Simulation summary

The (001) facet of Cu2Pt in I4/mmm (4.9 Å film) was studied in LDA, where its density of electronic states g(E) within roughly 0.2 eV on either side of the Fermi level equals 0.490 states/eV per atom.